Simulation summary

## an O vacancy near the interface of orthorhombic HfO2(100) on amorphous SiO2, 0.7 Å into the orthorhombic HfO2 from interface 1, total charge 0, reaction: among the atoms of the O vacancy + H2, a step that breaks O-Si and forms Hf-O and Hf-H
RPBE results
remark: one path at one site in one model; a more direct path may be much lower; the start was held apart, and is no minimum; a doubtful saddle; no saddle lies above both ends; not checked against measurements
E_a,fwd: 0.00 eV

## host-network oxygen near the interface of a-InGaZnO₄ covered by a-Al₂O₃, 6.6 Å into the amorphous InGaZnO4 from interface 2, total charge +1, reaction: O-H → H on another O, sought towards the channel's middle
HSE06 results
remark: one path at one site in one model; may include a change elsewhere in the stack; not checked against measurements
E_a,fwd: 1.37 eV

## •Ga≡N3 defect near the interface of Si₃N₄ on polar-face Al₀.₂₅Ga₀.₇₅N, 0.6 Å into the Al0.25Ga0.75N from interface 1, the metal face, (0001), of Al0.25Ga0.75N against Si3N4, total charge 0, reaction: Ga• + H2 → Ga-H + H
HSE06 results
remark: one path at one site in one model; the released atom ends up bonded, not free; an end point may not be fully relaxed; more than one step, with one saddle converged; the path dips below its start; not checked against measurements
E_a,fwd: 0.37 eV

## •Si≡N3 defect near the interface of Si₃N₄ on polar-face GaN, 5.1 Å into the amorphous Si3N4 from interface 2, the N face, (000-1), of GaN against Si3N4, total charge 0, reaction: Si• + H2 → Si-H + H
r²SCAN+rVV10 results
remark: one path at one site in one model; not checked against measurements
E_a,fwd: 0.39 eV
backward barrier: 0.12 eV
reaction energy (negative = exothermic): 0.27 eV

## nitrogen vacancy (V_N) close to the interface of single-layer MoS₂ with h-BN, 1.8 Å into the h-BN from interface 1, total charge +2, reaction: H in the N vacancy → the vacancy + H on a nearby anion
HISS results
remark: one path at one site in one model; more than one step, with one saddle converged; not checked against measurements
E_a,fwd: 1.73 eV
backward barrier: 0.89 eV

## missing O atom near the interface of an Al₂O₃ film on GaN(0001), 4.8 Å into the amorphous Al2O3 from interface 1, the Ga face, (0001), of GaN against Al2O3, total charge +1, reaction: H in the O vacancy → the vacancy + H on a nearby anion
r2SCAN results
remark: one path at one site in one model; not checked against measurements
E_a,fwd: 2.05 eV
backward barrier: 1.12 eV
reaction energy (negative = exothermic): 0.94 eV

## non-defect Ga-O bond near the interface of a-InGa₃Zn₂O₈ covered by a-Al₂O₃, 0.9 Å into the amorphous InGa3Zn2O8 from interface 2, total charge 0, reaction: Ga-O + H2O → Ga-OH + H-O
r²SCAN+rVV10 results
remark: one path at one site in one model; the reactants have a lower arrangement; not checked against measurements
E_a,fwd: 0.18 eV
reaction energy (negative = exothermic): -0.62 eV

## missing N atom near the interface of a SiO₂ film on GaN(11̄00), 3.3 Å into the GaN from interface 1, total charge +2, reaction: H in the N vacancy → the vacancy + H on a nearby anion
HISS results
remark: one path at one site in one model; not checked against measurements
E_a,fwd: 2.31 eV
backward barrier: 1.29 eV
reaction energy (negative = exothermic): 1.02 eV

## near-interface Si dangling bond with two C and one N back-bonds at nitrided SiO₂ on 4H-SiC(112̄0), 0.6 Å into the 4H-SiC from interface 2, total charge -1, reaction: Si-H + H in a bond of the channel → bare Si + H2
r2SCAN results
remark: one path at one site in one model; the bonds that change differ from those named; the same calculation in HSE06 missed its lab check
E_a,fwd: 1.53 eV
backward barrier: 0.52 eV
reaction energy (negative = exothermic): 1.01 eV

## dangling bond of O3≡Si• type near the Si(001)/SiO₂ interface, 3.1 Å into the amorphous SiO2 from interface 1, total charge +1, reaction: Si-H + H on an anion → bare Si + H2
HISS results
remark: one path at one site in one model; the H2 is bound to the site; the same calculation in HSE06 missed its lab check
E_a,fwd: 1.25 eV
backward barrier: 0.29 eV
reaction energy (negative = exothermic): 0.96 eV

## an N dangling bond (backed by two Si) near the interface of Si3N4 on Si(001), 1.6 Å into the amorphous Si3N4 from interface 1, total charge 0, reaction: N-H + H′2 → N-H′ + HH′
r²SCAN+rVV10 results
remark: one path at one site in one model; more than one step, with one saddle converged; not checked against measurements
E_a,fwd: 2.22 eV
backward barrier: 2.22 eV

## a-Al₂O₃/a-InGaZn₄O₇ interface with a nearby oxygen vacancy, 0.4 Å into the amorphous Al2O3 from interface 2, total charge +2, reaction: H in the O vacancy + H on a nearby anion → the vacancy + H2
HSE06 results
remark: one path at one site in one model; more than one step, with one saddle converged; not checked against measurements
E_a,fwd: 0.88 eV
backward barrier: 0.12 eV

## an O vacancy near the interface of amorphous SiO2 on amorphous InGaZnO4, 1.6 Å into the amorphous SiO2 from interface 1, total charge 0, reaction: the O vacancy + H2 → 2 H on its cations
HISS results
remark: one path at one site in one model; the bonds that change differ from those named; may include a change elsewhere in the stack; not checked against measurements
E_a,fwd: 1.92 eV
backward barrier: 2.56 eV
reaction energy (negative = exothermic): -0.64 eV

## Ga dangling bond (two As and one O neighbours) near the interface of Al₂O₃ on Ga-terminated GaAs(001), 0.8 Å into the GaAs from interface 1, the upper cation-terminated (001) face of GaAs against Al2O3, total charge 0, reaction: Ga• + H2 → Ga-H + H
HSE06 results
remark: one path at one site in one model; the released atom ends up bonded, not free; not checked against measurements
E_a,fwd: 0.72 eV
backward barrier: 0.85 eV
reaction energy (negative = exothermic): -0.13 eV

## a Ge dangling bond (backed by three Ge) near the interface of GeO2 on Ge(001), 0.9 Å into the Ge from interface 1, total charge +1, reaction: Ge-H + H in a bond of the channel → bare Ge + H2
HSE06 results
remark: one path at one site in one model; an end point may not be fully relaxed; more than one step, with one saddle converged; the reactants have a lower arrangement; not checked against measurements
E_a,fwd: 1.01 eV

## SiO₂ on biaxially strained Si₀.₅Ge₀.₅(001) (in-plane lattice constant of Si), Si dangling bond (backed by two Si and one Ge, a model of the Pb1 centre) near the interface, 1.0 Å into the Si0.5Ge0.5 from interface 1, total charge 0, reaction: Si• + H2 → Si-H + H
RPBE results
remark: one path at one site in one model; the same calculation in HSE06 missed its lab check
E_a,fwd: 1.33 eV
backward barrier: 0.19 eV
reaction energy (negative = exothermic): 1.14 eV